Computed values

Y6O8Cl [P1], small pair separation by r2SCAN → binding energy Eb of the defect pair (negative for attraction) 0.061 eV
Ga8GeAs7 [P-4m2], dopants on mutually distant sites by optB88-vdW (remark: doubtful: it includes the strain energy of another functional's geometry) → binding energy Eb of the defect pair (negative for attraction) 0.200 eV
Hf12As2S19Se3 [R3], middle dopant–dopant configuration by r2SCAN+D3(BJ) → binding energy Eb of the defect pair (negative for attraction) -0.112 eV
Re2Sn2AsS7 [Cm], dopants on mutually distant sites by r2SCAN (remark: doubtful: it includes the strain energy of another functional's geometry) → binding energy Eb of the defect pair (negative for attraction) 0.266 eV
Al13Ge2P12As3 [Cm], small pair separation by LDA (remark: doubtful: it includes the strain energy of another functional's geometry) → binding energy Eb of the defect pair (negative for attraction) 0.004 eV
Ga7InAs7Se [P1], middle dopant–dopant configuration by r2SCAN (remark: doubtful: it includes the strain energy of another functional's geometry) → binding energy Eb of the defect pair (negative for attraction) 0.143 eV
yttrium titanium nitride (Y7TiN8) [Fmm2], small pair separation by r2SCAN (remark: doubtful) → binding energy Eb of the defect pair (negative for attraction) -0.020 eV
BC8, two-dimensional structure, dopants on mutually distant sites by Tersoff (force field) → binding energy Eb of the defect pair (negative for attraction) -0.056 eV
Ca-Cu-Al-Sn compound Ca6Cu3Al19Sn2 [P2], dopants on mutually distant sites by MACE-MPA-0 (machine-learned potential) → binding energy Eb of the defect pair (negative for attraction) 0.342 eV
Mo2Zr2S7Br [Cm], dopants on mutually distant sites by MACE-MPA-0 (machine-learned potential) (remark: doubtful: it includes the strain energy of another functional's geometry) → binding energy Eb of the defect pair (negative for attraction) 1.077 eV
Si6ON7 [P1], middle dopant–dopant configuration by r2SCAN+D3(BJ) (remark: doubtful: it includes the strain energy of another functional's geometry) → binding energy Eb of the defect pair (negative for attraction) -1.014 eV
Li8BC7 [Fmm2], small pair separation by LDA (remark: doubtful: it includes the strain energy of another functional's geometry) → binding energy Eb of the defect pair (negative for attraction) -0.646 eV